DFT results

crystal; symmetry; case; method; result
ZnHg2STe2; P3m1; on the lattice of CdHg2STe2; PBEsol; "average distance from each atom to its closest neighbor 2.626 angstrom; mean distance between the zinc site and the 4 closest atoms 2.628 angstrom"
Bi₃SbTe₆; -; isolated sheet, +2% uniaxial strain along the shortest lattice vector, other dimensions fixed; r²SCAN; "average distance from each atom to its closest neighbor 3.066 angstrom; separation of the outermost nuclei along the surface normal 7.444 angstrom; minimum distance from Te to its nearest neighbors 2.943 angstrom; maximum first-shell Te–neighbour separation r_max 3.312 angstrom"
cubic barium tantalum oxide (BaTaO₃); Pm3̄m, cubic; constrained to the BaPaO₃ lattice; PBEsol; "average distance from each atom to its closest neighbor 2.404 angstrom; mean distance between the tantalum site and the 6 closest atoms 2.220 angstrom"
monoclinic zirconium tin nitride (Zr₅SnN₆); C2/m, monoclinic; constrained to the Ti₅SnN₆ lattice; PBEsol; "average distance from each atom to its closest neighbor 2.107 angstrom; mean distance between the zirconium site and the 6 closest atoms 2.158 angstrom"
orthorhombic intermetallic Ag₃Cu₃Sn₂; Pmm2, orthorhombic; shear strain of +1.5% between the [010] and [001] directions; PBE; "average distance from each atom to its closest neighbor 2.794 angstrom; minimum distance from Sn to its nearest neighbors 2.811 angstrom; maximum first-shell Sn–neighbour separation r_max 3.066 angstrom"
Ba2InSbSe5; Cmc21; +2.25% uniaxial strain along [001], other dimensions held; PBEsol; "average distance from each atom to its closest neighbor 2.782 angstrom; minimum distance from In to its nearest neighbors 2.562 angstrom; maximum first-shell In–neighbour separation r_max 2.669 angstrom"
monoclinic intermetallic Ni₃Sn₄; C2/m, monoclinic; +1% (001) biaxial strain, out-of-plane dimension fixed; PBEsol; "average distance from each atom to its closest neighbor 2.586 angstrom; minimum distance from Ni to its nearest neighbors 2.538 angstrom; maximum first-shell Ni–neighbour separation r_max 2.751 angstrom"
hexagonal intermetallic YSc; P6̄m2, hexagonal; [0001] axis strained by +1.5%, remaining dimensions unchanged; PBEsol; "average distance from each atom to its closest neighbor 3.353 angstrom; minimum distance from Sc to its nearest neighbors 3.353 angstrom; maximum first-shell Sc–neighbour separation r_max 3.446 angstrom"
SnSe (tin selenide); -; isolated sheet, -2% in-plane biaxial strain; PBEsol; "average distance from each atom to its closest neighbor 2.701 angstrom; separation of the outermost nuclei along the surface normal 2.772 angstrom; minimum distance from Sn to its nearest neighbors 2.701 angstrom; maximum first-shell Sn–neighbour separation r_max 2.938 angstrom"
cubic manganese palladium antimonide (MnPd₂Sb); Fm3̄m, cubic; constrained to the MnCo₂Sb lattice; PBE; "average distance from each atom to its closest neighbor 2.606 angstrom; mean distance between the palladium site and the 8 closest atoms 2.606 angstrom"
MoCr2Ge6; C222; on the lattice of MoCr2Si6; PBE; "average distance from each atom to its closest neighbor 2.484 angstrom; mean distance between the germanium site and the 10 closest atoms 2.559 angstrom"
ZrTaWC3; P-3m1; -2.4% uniaxial strain along [1-100], other dimensions held; PBEsol; "average distance from each atom to its closest neighbor 2.187 angstrom; minimum distance from Ta to its nearest neighbors 2.190 angstrom; maximum first-shell Ta–neighbour separation r_max 2.222 angstrom"
ferroelectric lithium niobate; -; +3% (112̄0) biaxial strain, out-of-plane dimension fixed; PBEsol; "average distance from each atom to its closest neighbor 1.926 angstrom; minimum distance from Nb to its nearest neighbors 1.870 angstrom; maximum first-shell Nb–neighbour separation r_max 2.202 angstrom"
Ga₃P₂N; -; isolated sheet; PBEsol; "average distance from each atom to its closest neighbor 1.974 angstrom; separation of the outermost nuclei along the surface normal 0.000 angstrom; unit cell dimension a 6.299 angstrom; average distance from the Ga site to its first coordination shell 1.841 angstrom"
monoclinic niobium titanium oxide (Nb₃TiO₈); C2/m, monoclinic; -4.5% (001) biaxial strain, out-of-plane dimension fixed; PBE; "average distance from each atom to its closest neighbor 1.966 angstrom; minimum distance from Ti to its nearest neighbors 1.948 angstrom; maximum first-shell Ti–neighbour separation r_max 1.973 angstrom"
monoclinic yttrium scandium gallium nitride (YSc₂GaN₄); C2/m, monoclinic; constrained to the YSc₂InN₄ lattice; PBEsol; "average distance from each atom to its closest neighbor 2.246 angstrom; mean distance between the gallium site and the 6 closest atoms 2.297 angstrom"
Ce2CdHgO6; R32; +3.6% biaxial strain in the (11-20) plane, other dimensions held; PBEsol; "average distance from each atom to its closest neighbor 2.215 angstrom; minimum distance from O to its nearest neighbors 2.180 angstrom; maximum first-shell O–neighbour separation r_max 2.321 angstrom"
orthorhombic barium lead zirconium oxide (BaPbZr₂O₆); Pmm2, orthorhombic; +3% (100) biaxial strain, out-of-plane dimension fixed; PBEsol; "average distance from each atom to its closest neighbor 2.183 angstrom; minimum distance from O to its nearest neighbors 1.988 angstrom; maximum first-shell O–neighbour separation r_max 2.339 angstrom"
tetragonal barium tin titanium oxide (Ba₂SnTiO₆); P4mm, tetragonal; shear strain of +4.5% between the [001] and [100] directions; r²SCAN; "average distance from each atom to its closest neighbor 2.134 angstrom; minimum distance from Ti to its nearest neighbors 1.824 angstrom; maximum first-shell Ti–neighbour separation r_max 1.989 angstrom"
WCoGe2Si2; P4/mmm; on the lattice of WMoGe2Si2; PBEsol; "average distance from each atom to its closest neighbor 2.588 angstrom; mean distance between the cobalt site and the 10 closest atoms 2.630 angstrom"
tetragonal HfGeO₄ (hafnium germanate); P4̄m2, tetragonal; constrained to the HfZrO₄ lattice; PBEsol; "average distance from each atom to its closest neighbor 1.995 angstrom; mean distance between the germanium site and the 4 closest atoms 1.981 angstrom"
Sc2Y3AlN6; P2/m; on the lattice of Sc2In3AlN6; PBE; "average distance from each atom to its closest neighbor 2.228 angstrom; mean distance between the yttrium site and the 6 closest atoms 2.334 angstrom"
IrCo2NiAl4; Pmmm; -2.25% biaxial strain in the (001) plane, other dimensions held; PBEsol; "average distance from each atom to its closest neighbor 2.434 angstrom; minimum distance from Co to its nearest neighbors 2.404 angstrom; maximum first-shell Co–neighbour separation r_max 2.448 angstrom"
trigonal magnesium zinc oxide (MgZn₃O₄); P3m1, trigonal; +3% (0001) biaxial strain, out-of-plane dimension fixed; PBE; "average distance from each atom to its closest neighbor 2.040 angstrom; minimum distance from O to its nearest neighbors 2.033 angstrom; maximum first-shell O–neighbour separation r_max 2.053 angstrom"